First-principles data

1. ZrB2 on diamond(110): r2SCAN interfacial energy per unit area (γ_int) 4.95 J m⁻²